reactant complex of the gas-phase abstraction Cu(Me-amd) + Cl → Cu(CH3NC(CH3)NCH2) + HCl, doublet; Me-amd: N,N'-dimethylacetamidinate | PBE0-D3(BJ)//ωB97X-D3(BJ) (remark: not checked against measurements) | enthalpy at 298 K relative to the separated reactants -339.3 kJ/mol
amorphous SiO2 with 4.1 OH per nm², reaction O-H* + O-GaCl2* → (O)2GaCl* + HCl (later ligand exchange; following O-H* + GaCl3 → O-GaCl2* + HCl; the grafted Ga is bonded to one O and one OH of the surface), 1.45 nm² cell | r2SCAN+rVV10 (remark: not checked against measurements; one patch of a glass that a learned potential made) | reaction energy (to the separated products, at the best site found) 1.80 eV
Ca,Ta-codoped polar orthorhombic HfO2 (Pca2₁) with 3.12% Ca and 6.25% Ta on the cation sites, σ = 0, single SQS configuration, Hf29Ta2CaO64 | DFT-LDA (remark: not checked against measurements) | mean optical permittivity 5.20
Mn diffusion in bulk hcp Ru | DFT (PBEsol) (remark: the same calculation in r2SCAN missed its lab check) | energy of the substitutional Mn above the most stable state of Mn there 0.00 eV | energy of the pair of substitutional Mn and a vacancy on Ru sites above the most stable state of Mn there 3.13 eV
gas-phase activation of HI by Ir(Me-amd)(CO)2 to give the oxidative addition product IrH(Me-amd)I(CO)2, Me-amd: N,N'-dimethylacetamidinate | ωB97X-D3(BJ) | activation entropy at 298 K and 1 bar (from separated reactants, singlet path) -162.1 J/(mol K) | zero-point contribution to the activation enthalpy (from separated reactants, singlet path) 5.6 kJ/mol
gas-phase reaction between SiF4 and SiCl3 yielding SiF3 and SiCl3F by abstraction | ωB97M-V//ωB97X-D3(BJ) | Eckart tunneling factor at the highest transition state (100 °C) 1 | Eckart tunneling factor at the highest transition state (200 °C) 1 | Eckart tunneling factor at the highest transition state (300 °C) 1 | Eckart tunneling factor at the highest transition state (400 °C) 1
formation of cyclo[C(CH2)CHCHCHCH]* and O* from cyclo[C(CH2O)CHCHCHCH]* on the Ir(100) facet | RPBE//rev-vdW-DF2 (remark: the barrier may be too low, as DFT didn't follow the whole path) | activation barrier from the adsorbed reactant 0.78 eV
aqueous H2O2/F⁻ oxidation of the Si-H bond, with SiH2(SiH3)-H as a cluster model of silicon, 3 more explicit waters, c(etchant) = 1 mol/L, etchant preassembled, oxidation in multiple steps | DLPNO-CCSD(T)/CBS//B3LYP-D4 plus ωB97M-V/SMD solvation (remark: this method missed its lab check) | Gibbs energy of the reactant complex relative to the separated reactants (25 °C) 25.9 kJ/mol | Gibbs energy of the first transition state relative to the separated reactants (Si-F forms, 25 °C) 64.1 kJ/mol | Gibbs energy of the intermediate relative to the separated reactants (adduct, 25 °C) 60.5 kJ/mol | Gibbs energy of the second transition state relative to the separated reactants (H-O forms, Si-H breaks, O-O breaks and H transfer, 25 °C) 119.8 kJ/mol | Gibbs energy of the product complex relative to the separated reactants (25 °C) -402.8 kJ/mol
bare (-111) surface of monoclinic HfO2, reaction ZnEt2 → ZnEt* + Et* (dissociative adsorption), lateral cell size 1.31 nm² | r2SCAN+rVV10 | highest occupied level of the slab (before the step, relative to vacuum) -6.86 eV | lowest unoccupied level of the slab (before the step, relative to vacuum) -2.34 eV | change in the cell's outward dipole (at the transition state, from the surface before the step) 0.13 e Å
wurtzite aluminum nitride, hafnium substituting for aluminum (HfAl), charge 0, spin 1/2, about Cs symmetry, nucleus: Hf with 5 N at 2.02 to 2.94 Å, part of the defect and with the most spin | DD-PBE0 on HSE06 geometries | net spin on the atom (in its Voronoi cell) 0.328 electrons
monoclinic ZrO2 [P21/c], vanadium (V, which isn't a vacancy) on Zr's site, net spin 2 μB at charge -1 and 3 μB at charge -2 | HISS (remark: such values missed their lab check) | relaxation energy (charge -1, from the geometry of charge -2) 1.15 eV | Huang Rhys factor (charge -1, from the geometry of charge -2) 22 | effective phonon energy (charge -1, along the -1/-2 configuration coordinate) 45 meV | relaxation energy (charge -2, from the geometry of charge -1) 1.19 eV | Huang Rhys factor (charge -2, from the geometry of charge -1) 25 | effective phonon energy (charge -2, along the -1/-2 configuration coordinate) 43 meV
Si–Si bond scission by NH2O⁻ in water for the silicon model cluster SiH(SiH3)(OH)–SiH3, microsolvated by 3 extra waters, 1 mol/L etchant, associative route | ωB97M-V/C-PCM//B3LYP-D4 (remark: this method missed its lab check) | Gibbs energy of the reactant complex relative to the separated reactants (25 °C) -27.2 kJ/mol | Gibbs energy of the first transition state relative to the separated reactants (Si-O forms and H transfer, 25 °C) 6.2 kJ/mol | Gibbs energy of the first intermediate relative to the separated reactants (adduct, 25 °C) -16.0 kJ/mol | Gibbs energy of the second transition state relative to the separated reactants (Si-Si breaks, 25 °C) -0.7 kJ/mol | Gibbs energy of the second intermediate relative to the separated reactants (with the bond broken and a new group on the center, 25 °C) -16.3 kJ/mol | Gibbs energy of the third transition state relative to the separated reactants (H transfer, 25 °C) -13.3 kJ/mol
the reaction Ni(Cp)* → Ni(cyclo[CCHCHCHCH])* + H* on Al/Ni-terminated NiAl(110) precovered with 3.2 I per nm², 0.94 nm² cell | harmonic transition-state theory on optB88-vdW//rev-vdW-DF2 (remark: the same calculation in rev-vdW-DF2 missed its lab check on clean surfaces' barriers; an adsorbate's ring lies on the surface, and has nearly left its metal; the barrier may be too high, as the path starts above the reactants' lowest state) | log10 of the backward rate constant in s⁻¹ (300 °C, per site at unit coverages) 4.2
CH2CO adsorbate on RhSi(011) in the MnP structure type (axis setting b < a < c), Si-terminated and precovered with 15.2 Si atoms per nm², lateral cell area: 1.58 nm² | optB88-vdW//rev-vdW-DF2 (remark: the same calculation in rev-vdW-DF2 missed its lab check on clean surfaces) | adsorption energy (negative if bound) -1.96 eV | change in adsorption energy from the clean surface (positive if weaker) -0.33 eV
step Si2H6* + Br* -> SiH3SiH2* + HBr* on Si-terminated tetragonal MoSi2(112) at 6.5 Br per nm² precoverage, lateral cell area: 1.24 nm² | rev-vdW-DF2 (remark: the layer has a lower arrangement that the search missed; the barrier may be too high, as the path starts above the reactants' lowest state; the surface itself rearranges; the layer rearranges into a higher form than its reference, and a lower one may exist) | Si-H distance in the transition state (breaking bond) 1.88 Å | H-Br distance in the transition state (forming bond) 1.71 Å | magnitude of the transition state's imaginary frequency (rigid slab) 531 cm-1 | net Bader charge on the adsorbate in the transition state -0.12 e | zero-point correction to the forward barrier -0.10 eV
reaction Cu(P(CH3)3)(acac)* → Cu(CH3C(O)CHC(CH2)O)(P(CH3)3)* + H* on Al-terminated θ-CuAl2(001) precovered with 1.6 acac per nm², 1.83 nm² cell, acac: acetylacetonate | optB88-vdW//rev-vdW-DF2 (remark: the same calculation in rev-vdW-DF2 missed its lab check on clean surfaces' barriers; the surface itself rearranges; an adsorbed state may be short-lived; it may split as it lands) | activation barrier from the adsorbed reactant 1.72 eV